{"compound": "Y2C3N6", "space_group": "C2/m, no. 12", "system": "Ge replacing N (site 3 of 3), 1-in-18 replacement", "method": "LDA", "total spin magnetic moment of the cell [Bohr magnetons]": 1, "maximum local spin moment [Bohr magnetons]": 0.348}
{"compound": "ordered GaTe0.25Se0.75", "space_group": "Pmn21, no. 31", "system": "Ge replacing Ga (site 3 of 4), 1-in-16 replacement", "method": "r2SCAN+rVV10", "remark": "doubtful", "total spin magnetic moment of the cell [Bohr magnetons]": 0.339, "maximum local spin moment [Bohr magnetons]": 0.064}
{"compound": "Tl2MnSnTe4", "space_group": "I-42m, no. 121", "system": "Zn replacing Tl, 1-in-8 replacement", "method": "GGA-PBEsol", "remark": "not the ground state", "total spin magnetic moment of the cell [Bohr magnetons]": 19.04, "maximum local spin moment [Bohr magnetons]": 4.205}
{"compound": "Sc5CoZn4", "space_group": "P4/mmm, no. 123", "system": "Hg replacing Zn (8-fold site), 1-in-16 replacement", "method": "r²SCAN", "remark": "doubtful: two programs disagree under PBEsol", "total spin magnetic moment of the cell [Bohr magnetons]": 2.087, "maximum local spin moment [Bohr magnetons]": 1.416}
{"compound": "FeZnO3", "space_group": "R-3, no. 148", "system": "Cu replacing Zn, 1-in-8 replacement", "method": "r²SCAN", "remark": "doubtful", "total spin magnetic moment of the cell [Bohr magnetons]": 31}
{"compound": "ordered Mg0.5Zn1.5SiO4", "space_group": "C2, no. 5", "system": "neutral vacancy on the Si sublattice, 28-atom supercell", "method": "PBEsol+SOC", "total spin magnetic moment of the cell [Bohr magnetons]": 3.999, "maximum local spin moment [Bohr magnetons]": 0.704, "max. abs. orbital moment on a single atom [Bohr magnetons]": 0.009}
{"compound": "KNa2ScBr6", "space_group": "R3, no. 146", "system": "Zr replacing Sc, 1-in-4 replacement", "method": "r²SCAN", "total spin magnetic moment of the cell [Bohr magnetons]": 1, "maximum local spin moment [Bohr magnetons]": 0.707}
{"compound": "La3MnAlS7", "space_group": "P63, no. 173", "system": "Lu replacing La, 1-in-6 replacement", "method": "GGA-PBEsol", "remark": "not the ground state", "total spin magnetic moment of the cell [Bohr magnetons]": 10, "maximum local spin moment [Bohr magnetons]": 4.152}
{"compound": "AuCoF6", "system": "Rh replacing Co in a sheet, 1-in-4 replacement", "method": "r²SCAN", "total spin magnetic moment of the cell [Bohr magnetons]": 12, "maximum local spin moment [Bohr magnetons]": 3.003}
{"compound": "rock-salt MgSe", "space_group": "Fm-3m", "system": "Ni substituting for Mg, 1 in 27", "method": "AM05", "total spin magnetic moment of the cell [Bohr magnetons]": 2, "maximum local spin moment [Bohr magnetons]": 1.237}
{"compound": "CsGdTe4", "space_group": "P4/nbm", "system": "neutral Gd vacancy, 24-atom cell", "method": "GGA-PBEsol", "remark": "doubtful", "total spin magnetic moment of the cell [Bohr magnetons]": 20.89, "maximum local spin moment [Bohr magnetons]": 6.984}
{"compound": "Hf2SnSSe5", "space_group": "P3m1, no. 156", "system": "Al replacing Sn, 1-in-4 replacement", "method": "rVV10", "remark": "doubtful: the moment doesn't fit the electron count, so bands are partly filled on this k-mesh", "total spin magnetic moment of the cell [Bohr magnetons]": 0.773, "maximum local spin moment [Bohr magnetons]": 0.094}
{"compound": "Cs2LiYI6", "space_group": "Fm-3m, no. 225", "system": "neutral vacancy on the Cs sublattice, 40-atom supercell", "method": "GGA-PBEsol", "remark": "doubtful: the moment doesn't fit the electron count, so bands are partly filled on this k-mesh", "total spin magnetic moment of the cell [Bohr magnetons]": 0.822, "maximum local spin moment [Bohr magnetons]": 0.028}
{"compound": "Mg2SnZnO4", "space_group": "Pmm2, no. 25", "system": "Cu replacing Zn, 1-in-4 replacement", "method": "rVV10", "total spin magnetic moment of the cell [Bohr magnetons]": 1, "maximum local spin moment [Bohr magnetons]": 0.429}
{"compound": "SrPdF6", "space_group": "R-3, no. 148", "system": "S replacing F, 1-in-24 replacement", "method": "GGA-PBEsol", "total spin magnetic moment of the cell [Bohr magnetons]": 1, "maximum local spin moment [Bohr magnetons]": 0.569}
{"compound": "CsNa2SbSe4", "space_group": "I-42m, no. 121", "system": "As replacing Se, 1-in-16 replacement", "method": "SCAN", "total spin magnetic moment of the cell [Bohr magnetons]": 1, "maximum local spin moment [Bohr magnetons]": 0.364}
{"compound": "HfV2O6", "space_group": "C2/m", "system": "Fe substituting for V, 1 in 6", "method": "r2SCAN+rVV10", "total spin magnetic moment of the cell [Bohr magnetons]": 9, "maximum local spin moment [Bohr magnetons]": 3.786}
{"compound": "Mg3Se2Te", "space_group": "Cc", "system": "As substituting for Te, 1 in 8", "method": "BEEF-vdW", "total spin magnetic moment of the cell [Bohr magnetons]": 1, "maximum local spin moment [Bohr magnetons]": 0.287}
{"compound": "Ta2NbFe8Ga", "space_group": "P3m1, no. 156", "system": "neutral vacancy on the Ta sublattice (next to 12 Fe, 3 Ga and 1 Nb), 36-atom supercell", "method": "r²SCAN", "remark": "doubtful: the result may have an error that comes from the set-up or the analysis", "total spin magnetic moment of the cell [Bohr magnetons]": 13.29}
{"compound": "CuSeO4", "space_group": "P-1, no. 2", "system": "H replacing O (site 2 of 4), 1-in-24 replacement", "method": "r²SCAN", "total spin magnetic moment of the cell [Bohr magnetons]": 5, "maximum local spin moment [Bohr magnetons]": 0.704}
{"compound": "LaNi6Cu6", "space_group": "C2/m, no. 12", "system": "Co replacing Ni (12-fold site), 1-in-12 replacement", "method": "LDA", "remark": "doubtful", "total spin magnetic moment of the cell [Bohr magnetons]": 1.304}
{"compound": "zinc-blende HgSe", "space_group": "F-43m, no. 216", "system": "Ti replacing Hg, 1-in-16 replacement", "method": "mBEEF", "remark": "doubtful: the moment doesn't fit the electron count, so bands are partly filled on this k-mesh", "total spin magnetic moment of the cell [Bohr magnetons]": 1.442, "maximum local spin moment [Bohr magnetons]": 1.209}
{"compound": "Al2O3", "space_group": "P63/mmc, no. 194", "system": "neutral vacancy on the Al sublattice (6-fold site), 40-atom supercell", "method": "GGA-PBEsol", "total spin magnetic moment of the cell [Bohr magnetons]": 2.973, "maximum local spin moment [Bohr magnetons]": 0.396}
{"compound": "Na2Te3Mo3O16", "space_group": "C2, no. 5", "system": "neutral Li at an interstitial site, 24-atom supercell", "method": "GGA-PBEsol", "total spin magnetic moment of the cell [Bohr magnetons]": 1}